Na2CaI2Br2 (space group C2/m) | r²SCAN shifted to the HSE06 gap + spin-orbit coupling | long-wavelength refractive index 1.81 | optical permittivity ε_opt 3.28 | real part of the complex refractive index at 589 nm 1.86 | double refraction at long wavelengths 0.058 | birefringence Δn at 589 nm 0.068 | Abbe value 26
KCoHfS3 (space group P21/m) | r²SCAN shifted to the HSE06 gap | refractive index at 589 nm for light polarized at 6° to a 2.38 | principal refractive index at 589 nm (axis nearly normal to the ab plane) 2.60 | RI at 589 nm (along b) 3.03
orthorhombic KSiF5 (space group Imm2) | r2SCAN meta-GGA | potassium 3p occupation number per atom 6.0 | band center ε_3p − E_VBM of occupied K states -9.15 eV | silicon 3p occupation number per atom 0.6 | band center ε_3p − E_VBM of occupied Si states -3.84 eV | fluorine 2p occupation number per atom 5.7 | band center ε_2p − E_VBM of occupied F states -2.10 eV
trigonal MnVCAs (space group P-3m1) | r2SCAN meta-GGA | theoretical band gap E_g 0.0 eV
TmRh2Si2 (space group I4/mmm) | r2SCAN meta-GGA | V_zz(Rh) -1.18 ×10²¹ V/m² | EFG asymmetry parameter η at the Rh site 0.00 | V_zz(Si) 0.38 ×10²¹ V/m² | EFG asymmetry parameter η at the Si site 0.00
trigonal CuCaNaF6 (space group P-31c) | r2SCAN meta-GGA | volume per atom 13 A^3/atom
cubic LuKFr2I6 (space group Fm-3m) | r²SCAN+rVV10 | electron band mass 1.10 mₑ
trigonal Au6AgCa2 (space group P-3m1) | r2SCAN meta-GGA | mean atoms-in-molecules (AIM) charge on Ca 1.48 e | mean atoms-in-molecules (AIM) charge on Ag -0.05 e | mean atoms-in-molecules (AIM) charge on Au -0.49 e
orthorhombic ZnLa2S4 (space group Pnma) | r²SCAN+rVV10 | first-order pressure coefficient of the electronic gap -3.3 meV/GPa | theoretical change in band gap per unit volumetric strain 0.20 eV | theoretical direct-gap volume deformation potential a_V -0.76 eV | bulk modulus 59.1 GPa
Mg3IrO6 (space group R-3) | r2SCAN meta-GGA | electron eff. mass (ab plane) 2.5 mₑ | effective mass of electrons along the crystallographic c axis 2.3 mₑ
rhombohedral InY2C (space group R-3m) | r2SCAN meta-GGA | stiffness coefficient c11 139 GPa | stiffness coefficient c12 54.4 GPa | stiffness coefficient c13 30.1 GPa | stiffness coefficient c33 139 GPa | stiffness coefficient c44 24.8 GPa | stiffness coefficient c14 25.5 GPa
tetragonal Pd3IrTi4 (space group P4/mmm) | r2SCAN meta-GGA | net magnetic moment μ 0.0 μB per atom
hexagonal InAuHf4N2 (space group P-6m2) | r2SCAN meta-GGA | V_zz(In) -24.0 ×10²¹ V/m² | EFG asymmetry parameter η at the In site 0.00 | magnitude of C_Q(In) 449 MHz | highest In NQR frequency 74.8 MHz | V_zz(N) -0.55 ×10²¹ V/m² | EFG asymmetry parameter η at the N site 0.00
trigonal Mn2PbK3Cl9 (space group P-3m1) | r²SCAN+U+rVV10 | magnitude of the Mn spin magnetic moment with spin-orbit coupling 4.42 Bohr magnetons
orthorhombic Li2NaAsS4 (space group Pmn2_1) | r2SCAN meta-GGA | volume per atom 22 A^3/atom
monoclinic PuKCs2Cl6 (space group P2_1/c) | r²SCAN+U | volume per atom 36 A^3/atom
C2H4K2N8O2 (space group P21/c) | r²SCAN+rVV10 | formation energy -0.5 eV per atom
monoclinic C8H22N2O7 (space group P2_1) | r²SCAN+rVV10 | electron band mass 13.00 mₑ
triclinic Ti3Fe5O12 (space group P1) | r²SCAN+U | nearest-neighbour Ti–O distance 1.84 Å | nearest-neighbour Fe–O distance 1.94 Å
tetragonal In6Er11Si4 (space group I4/mmm) | r2SCAN meta-GGA | silicon 3p occupation number per atom 3.2 | occupied Si 3p band center relative to the Fermi level -2.05 eV
monoclinic TaTi5C5 (space group C2/m) | r2SCAN meta-GGA | spectral reflectance R(λ) at 450 nm 42 % | spectral reflectance R(λ) at 550 nm 44 % | spectral reflectance R(λ) at 633 nm 50 % | spectral reflectance R(λ) at 650 nm 51 %
BaCaGa (space group P4/nmm) | r2SCAN meta-GGA | magnitude of C_Q(Ca) 0.448 MHz | highest Ca NQR frequency 0.096 MHz | V_zz(Ga) -0.94 ×10²¹ V/m² | EFG asymmetry parameter η at the Ga site 0.00 | magnitude of C_Q(Ga) 3.90 MHz | highest Ga NQR frequency 1.95 MHz
hexagonal GaMnMoC (space group P6_3mc) | r2SCAN meta-GGA | net magnetic moment μ 0.5 μB per atom
Hf3Ni7 (space group P-1) | r2SCAN meta-GGA | modulus of rigidity 56.0 GPa | Young's modulus of elasticity 153 GPa | lateral contraction ratio ν 0.37 | ρ_calc 11.8 g cm⁻³ | bulk modulus 189 GPa | elastic anisotropy index Aᵁ 1.4
CsMgAsCl6 (space group P312) | HSE06 hybrid DFT | theoretical band gap E_g 4.5 eV
hexagonal InAuMg (space group P-62m) | r2SCAN meta-GGA | ρλ along the worst axis 15.4 ×10⁻¹⁶ Ω m²
monoclinic Pt8GeSi2 (space group C2/m) | r2SCAN meta-GGA | nearest-neighbour Pt–Si distance 2.41 Å | nearest-neighbour Pt–Ge distance 2.47 Å
YTa2Ga4 (space group I4/mmm) | r2SCAN meta-GGA | volume per atom 18 A^3/atom
monoclinic VMnLa2S6 (space group P2_1/c) | r2SCAN meta-GGA | theoretical band gap E_g 0.0 eV
tetragonal ordered Hf0.5Zr2.5In2 (space group P4/mmm) | r2SCAN meta-GGA (remark: metallic, and in good metals electrons carry most of the heat) | Pugh ratio (K/G) 1.92 | v_l 4.56 km/s | sound velocity v_T (shear mode) 2.53 km/s | v_m 2.82 km/s | Debye temperature 298 K | minimum lattice thermal conductivity 0.68 W m-1 K-1
tetragonal InCuTi2 (space group P4/mmm) | r2SCAN meta-GGA | ρλ along the worst axis 28.1 ×10⁻¹⁶ Ω m²
monoclinic Ga2Co4La2Ca (space group C2/m) | r2SCAN meta-GGA | lanthanum 5d occupation number per atom 2.4 | occupied La 5d band center relative to the Fermi level -1.98 eV | lanthanum 4f occupation number per atom 0.2 | occupied La 4f band center relative to the Fermi level -1.37 eV | cobalt 3d occupation number per atom 7.8 | occupied Co 3d band center relative to the Fermi level -2.21 eV